Relaxed structures from a DFT study of an α-In2Se3-type monolayer of AlInSSe2 (Se-Al-S-In-Se from the bottom)

They can include metastable forms, forms that only their symmetry keeps from distorting, and reference structures, such as a clean host or a free molecule. Many lattices were held, and may come from another functional.

A free-standing sheet (1 Al, 1 In, 1 S and 2 Se atoms), relaxed in r2SCAN+rVV10:
5
Lattice="3.3533 -1.936 0 3.3533 1.936 0 0 0 21" pbc="T T F"
Se 5.365 0 7.638
Al 0.894 0 8.764
S 3.13 0 10.371
In 5.365 0 12.18
Se 0.894 0 13.547

A free-standing sheet (1 Al, 1 In, 1 S and 2 Se atoms), relaxed in r2SCAN+rVV10:
5
Lattice="3.3533 -1.936 0 3.3533 1.936 0 0 0 21" pbc="T T F"
Se 4.918 0.775 7.345
Al 3.801 -1.161 8.51
S 2.683 0.774 9.942
In 2.683 0.774 12.339
Se 4.918 0.774 13.668

A free-standing sheet (1 Al, 1 In, 1 S and 2 Se atoms), relaxed in r2SCAN+rVV10:
5
Lattice="3.3533 -1.936 0 3.3533 1.936 0 0 0 21" pbc="T T F"
Se 0 0 7.426
Al 2.235 0 8.477
S 2.236 0 10.644
In 4.471 0 12.289
Se 0 0 13.663

A free-standing sheet (1 Al, 1 In, 1 S and 2 Se atoms), relaxed in r2SCAN+rVV10 with the lattice free:
5
Lattice="3.2446 -1.8733 0 3.2446 1.8733 0 0 0 21" pbc="T T F"
Se 5.191 0 7.571
Al 0.865 0 8.751
S 3.028 0 10.362
In 5.191 0 12.192
Se 0.865 0 13.624

A free-standing sheet (1 Al, 1 In, 1 S and 2 Se atoms), relaxed in r2SCAN+rVV10 with the lattice free:
5
Lattice="3.353 -1.936 0 3.353 1.936 0 0 0 21" pbc="T T F"
Se 0 0 7.426
Al 2.235 0 8.477
S 2.236 0 10.644
In 4.471 0 12.289
Se 0 0 13.664

A free-standing sheet (1 Al, 1 In, 1 S and 2 Se atoms), relaxed in r2SCAN+rVV10 with the lattice free:
5
Lattice="3.353 -1.9359 0 3.353 1.9359 0 0 0 21" pbc="T T F"
Se 2.682 0 7.382
Al 4.918 0 8.432
S 4.918 0 10.599
In 2.682 0 12.245
Se 0.447 0 13.619

A free-standing sheet (1 Al, 1 In, 1 S and 2 Se atoms), relaxed in r2SCAN+rVV10 with the lattice free:
5
Lattice="3.2929 -1.9011 0 3.2929 1.9011 0 0 0 21" pbc="T T F"
Se 4.83 0.76 7.495
Al 3.732 -1.141 8.686
S 2.634 0.76 10.127
In 2.634 0.76 12.523
Se 4.83 0.76 13.892

A free-standing sheet (1 Al, 1 In, 1 S and 2 Se atoms), relaxed in r2SCAN+rVV10 while held at one point of the path of reversal:
5
Lattice="3.3533 -1.936 0 3.3533 1.936 0 0 0 21" pbc="T T F"
Se 5.365 0 7.638
Al 0.894 0 8.755
S 3.13 0 10.385
In 5.365 0 12.174
Se 0.894 0 13.548

A free-standing sheet (1 Al, 1 In, 1 S and 2 Se atoms), relaxed in r2SCAN+rVV10 while held at one point of the path of reversal:
5
Lattice="3.3533 -1.936 0 3.3533 1.936 0 0 0 21" pbc="T T F"
Se 5.628 0.252 7.417
Al 1.179 0.267 8.509
S 2.478 0.06 10.337
In 5.437 -0.261 12.229
Se 0.927 -0.318 13.597

A free-standing sheet (1 Al, 1 In, 1 S and 2 Se atoms), relaxed in r2SCAN:
5
Lattice="3.367 -1.944 0 3.367 1.944 0 0 0 21" pbc="T T F"
Se 5.387 0 7.64
Al 0.898 0 8.76
S 3.143 0 10.371
In 5.387 0 12.185
Se 0.898 0 13.545

A free-standing sheet (1 Al, 1 In, 1 S and 2 Se atoms), relaxed in r2SCAN:
5
Lattice="3.367 -1.944 0 3.367 1.944 0 0 0 21" pbc="T T F"
Se 4.938 0.778 7.348
Al 3.816 -1.166 8.507
S 2.694 0.778 9.943
In 2.694 0.777 12.343
Se 4.938 0.777 13.664

A free-standing sheet (1 Al, 1 In, 1 S and 2 Se atoms), relaxed in r2SCAN:
5
Lattice="3.367 -1.944 0 3.367 1.944 0 0 0 21" pbc="T T F"
Se 0 0 7.431
Al 2.245 0 8.475
S 2.245 0 10.643
In 4.49 0 12.292
Se 0 0 13.659

A free-standing sheet (1 Al, 1 In, 1 S and 2 Se atoms), relaxed in r2SCAN:
5
Lattice="3.367 -1.944 0 3.367 1.944 0 0 0 21" pbc="T T F"
Se 2.694 0 7.386
Al 4.938 0 8.43
S 4.938 0 10.599
In 2.694 0 12.248
Se 0.449 0 13.614

A free-standing sheet (1 Al, 1 In, 1 S and 2 Se atoms), relaxed in r2SCAN with the lattice free:
5
Lattice="3.2565 -1.8801 0 3.2565 1.8801 0 0 0 21" pbc="T T F"
Se 5.21 0 7.572
Al 0.868 0 8.746
S 3.039 0 10.362
In 5.21 0 12.197
Se 0.868 0 13.622

A free-standing sheet (1 Al, 1 In, 1 S and 2 Se atoms), relaxed in r2SCAN with the lattice free:
5
Lattice="3.3671 -1.9442 0 3.3671 1.9442 0 0 0 21" pbc="T T F"
Se 0 0 7.431
Al 2.244 0 8.475
S 2.245 0 10.644
In 4.489 0 12.292
Se 0 0 13.659

A free-standing sheet (1 Al, 1 In, 1 S and 2 Se atoms), relaxed in r2SCAN with the lattice free:
5
Lattice="3.367 -1.944 0 3.367 1.944 0 0 0 21" pbc="T T F"
Se 2.694 0 7.386
Al 4.938 0 8.43
S 4.938 0 10.599
In 2.694 0 12.248
Se 0.449 0 13.614

A free-standing sheet (1 Al, 1 In, 1 S and 2 Se atoms), relaxed in r2SCAN with the lattice free:
5
Lattice="3.3076 -1.9096 0 3.3076 1.9096 0 0 0 21" pbc="T T F"
Se 4.851 0.764 7.499
Al 3.749 -1.146 8.684
S 2.646 0.764 10.128
In 2.646 0.764 12.526
Se 4.851 0.764 13.887

A free-standing sheet (1 Al, 1 In, 1 S and 2 Se atoms), relaxed in r2SCAN while held at one point of the path of reversal:
5
Lattice="3.367 -1.944 0 3.367 1.944 0 0 0 21" pbc="T T F"
Se 5.387 0 7.641
Al 0.898 0 8.751
S 3.143 0 10.385
In 5.387 0 12.178
Se 0.898 0 13.545

A free-standing sheet (1 Al, 1 In, 1 S and 2 Se atoms), relaxed in r2SCAN while held at one point of the path of reversal:
5
Lattice="3.367 -1.944 0 3.367 1.944 0 0 0 21" pbc="T T F"
Se 5.735 0.359 7.377
Al 1.262 0.378 8.456
S 2.421 0.089 10.337
In 5.404 -0.38 12.284
Se 0.89 -0.445 13.637

A free-standing sheet (1 Al, 1 In, 1 S and 2 Se atoms), relaxed in PBEsol:
5
Lattice="3.346 -1.9318 0 3.346 1.9318 0 0 0 21" pbc="T T F"
Se 5.354 0 7.645
Al 0.892 0 8.789
S 3.123 0 10.363
In 5.354 0 12.164
Se 0.892 0 13.538

A free-standing sheet (1 Al, 1 In, 1 S and 2 Se atoms), relaxed in PBEsol:
5
Lattice="3.346 -1.9318 0 3.346 1.9318 0 0 0 21" pbc="T T F"
Se 4.907 0.772 7.346
Al 3.792 -1.16 8.53
S 2.677 0.772 9.926
In 2.678 0.774 12.328
Se 4.907 0.774 13.666

A free-standing sheet (1 Al, 1 In, 1 S and 2 Se atoms), relaxed in PBEsol:
5
Lattice="3.346 -1.9318 0 3.346 1.9318 0 0 0 21" pbc="T T F"
Se 0 0 7.41
Al 2.23 0 8.485
S 2.231 0 10.662
In 4.462 0 12.282
Se 0 0 13.662

A free-standing sheet (1 Al, 1 In, 1 S and 2 Se atoms), relaxed in PBEsol:
5
Lattice="3.346 -1.9318 0 3.346 1.9318 0 0 0 21" pbc="T T F"
Se 2.677 0 7.374
Al 4.907 0 8.448
S 4.907 0 10.625
In 2.677 0 12.247
Se 0.446 0 13.627

A free-standing sheet (1 Al, 1 In, 1 S and 2 Se atoms), relaxed in PBEsol with the lattice free:
5
Lattice="3.2334 -1.8668 0 3.2334 1.8668 0 0 0 21" pbc="T T F"
Se 5.173 0 7.57
Al 0.862 0 8.771
S 3.018 0 10.356
In 5.173 0 12.18
Se 0.862 0 13.622

A free-standing sheet (1 Al, 1 In, 1 S and 2 Se atoms), relaxed in PBEsol with the lattice free:
5
Lattice="3.3162 -1.9886 0 3.2047 1.7958 0 0 0 21" pbc="T T F"
Se 5.263 -0.246 7.546
Al 0.939 -0.219 8.727
S 2.656 0.152 10.372
In 5.368 -0.094 12.218
Se 0.99 -0.043 13.638

A free-standing sheet (1 Al, 1 In, 1 S and 2 Se atoms), relaxed in PBEsol with the lattice free:
5
Lattice="3.346 -1.9321 0 3.346 1.9321 0 0 0 21" pbc="T T F"
Se 0 0 7.41
Al 2.231 0 8.485
S 2.231 0 10.662
In 4.461 0 12.281
Se 0 0 13.662

A free-standing sheet (1 Al, 1 In, 1 S and 2 Se atoms), relaxed in PBEsol with the lattice free:
5
Lattice="3.3466 -1.9322 0 3.3466 1.9322 0 0 0 21" pbc="T T F"
Se 2.677 0 7.374
Al 4.908 0 8.448
S 4.908 0 10.625
In 2.677 0 12.247
Se 0.446 0 13.626

A free-standing sheet (1 Al, 1 In, 1 S and 2 Se atoms), relaxed in PBEsol with the lattice free:
5
Lattice="3.2841 -1.8961 0 3.2841 1.8961 0 0 0 21" pbc="T T F"
Se 4.817 0.758 7.486
Al 3.722 -1.138 8.698
S 2.627 0.758 10.106
In 2.627 0.758 12.506
Se 4.817 0.758 13.885

A free-standing sheet (1 Al, 1 In, 1 S and 2 Se atoms), relaxed in PBEsol while held at one point of the path of reversal:
5
Lattice="3.346 -1.9318 0 3.346 1.9318 0 0 0 21" pbc="T T F"
Se 5.354 0 7.644
Al 0.892 0 8.769
S 3.123 0 10.401
In 5.354 0 12.149
Se 0.892 0 13.537

A free-standing sheet (1 Al, 1 In, 1 S and 2 Se atoms), relaxed in PBEsol while held at one point of the path of reversal:
5
Lattice="3.346 -1.9318 0 3.346 1.9318 0 0 0 21" pbc="T T F"
Se 5.506 0.108 7.478
Al 1.061 0.113 8.599
S 2.589 0.028 10.322
In 5.485 -0.11 12.157
Se 0.973 -0.139 13.536

A free-standing sheet (1 Al, 1 In, 1 S and 2 Se atoms), relaxed in LDA:
5
Lattice="3.3186 -1.916 0 3.3186 1.916 0 0 0 21" pbc="T T F"
Se 5.31 0 7.664
Al 0.885 0 8.801
S 3.097 0 10.366
In 5.31 0 12.151
Se 0.885 0 13.518

A free-standing sheet (1 Al, 1 In, 1 S and 2 Se atoms), relaxed in LDA:
5
Lattice="3.3186 -1.916 0 3.3186 1.916 0 0 0 21" pbc="T T F"
Se 4.867 0.766 7.366
Al 3.761 -1.151 8.545
S 2.655 0.766 9.93
In 2.656 0.768 12.317
Se 4.867 0.767 13.646

A free-standing sheet (1 Al, 1 In, 1 S and 2 Se atoms), relaxed in LDA:
5
Lattice="3.3186 -1.916 0 3.3186 1.916 0 0 0 21" pbc="T T F"
Se 0 0 7.429
Al 2.213 0 8.496
S 2.212 0 10.663
In 4.424 0 12.268
Se 0 0 13.643

A free-standing sheet (1 Al, 1 In, 1 S and 2 Se atoms), relaxed in LDA:
5
Lattice="3.3186 -1.916 0 3.3186 1.916 0 0 0 21" pbc="T T F"
Se 2.655 0 7.394
Al 4.867 0 8.459
S 4.867 0 10.626
In 2.655 0 12.234
Se 0.442 0 13.607

A free-standing sheet (1 Al, 1 In, 1 S and 2 Se atoms), relaxed in LDA with the lattice free:
5
Lattice="3.2095 -1.853 0 3.2095 1.853 0 0 0 21" pbc="T T F"
Se 5.135 0 7.589
Al 0.856 0 8.783
S 2.995 0 10.36
In 5.135 0 12.167
Se 0.856 0 13.601

A free-standing sheet (1 Al, 1 In, 1 S and 2 Se atoms), relaxed in LDA with the lattice free:
5
Lattice="3.2893 -1.9746 0 3.1784 1.7825 0 0 0 21" pbc="T T F"
Se 5.219 -0.247 7.568
Al 0.931 -0.22 8.741
S 2.645 0.154 10.375
In 5.318 -0.093 12.202
Se 0.978 -0.042 13.614

A free-standing sheet (1 Al, 1 In, 1 S and 2 Se atoms), relaxed in LDA with the lattice free:
5
Lattice="3.3184 -1.9161 0 3.3184 1.9161 0 0 0 21" pbc="T T F"
Se 0 0 7.429
Al 2.213 0 8.496
S 2.212 0 10.663
In 4.424 0 12.268
Se -0.001 0 13.643

A free-standing sheet (1 Al, 1 In, 1 S and 2 Se atoms), relaxed in LDA with the lattice free:
5
Lattice="3.319 -1.9162 0 3.319 1.9162 0 0 0 21" pbc="T T F"
Se 2.655 0 7.394
Al 4.868 0 8.459
S 4.868 0 10.626
In 2.655 0 12.234
Se 0.443 0 13.607

A free-standing sheet (1 Al, 1 In, 1 S and 2 Se atoms), relaxed in LDA with the lattice free:
5
Lattice="3.257 -1.8804 0 3.257 1.8804 0 0 0 21" pbc="T T F"
Se 4.777 0.752 7.504
Al 3.691 -1.128 8.711
S 2.606 0.752 10.108
In 2.606 0.752 12.493
Se 4.777 0.752 13.864

A free-standing sheet (1 Al, 1 In, 1 S and 2 Se atoms), relaxed in LDA while held at one point of the path of reversal:
5
Lattice="3.3186 -1.916 0 3.3186 1.916 0 0 0 21" pbc="T T F"
Se 5.31 0 7.662
Al 0.885 0 8.782
S 3.097 0 10.402
In 5.31 0 12.137
Se 0.885 0 13.517

A free-standing sheet (1 Al, 1 In, 1 S and 2 Se atoms), relaxed in LDA while held at one point of the path of reversal:
5
Lattice="3.3186 -1.916 0 3.3186 1.916 0 0 0 21" pbc="T T F"
Se 5.445 0.088 7.506
Al 1.036 0.093 8.621
S 2.587 0.02 10.32
In 5.447 -0.09 12.136
Se 0.972 -0.112 13.508

A free-standing sheet (1 Al, 1 In, 1 S and 2 Se atoms), loosely relaxed in r2SCAN+rVV10:
5
Lattice="3.3533 -1.936 0 3.3533 1.936 0 0 0 21" pbc="T T F"
Se 2.635 -0.006 7.382
Al 4.87 -0.006 8.432
S 4.871 0 10.601
In 2.635 0.003 12.25
Se 0.4 0.004 13.622
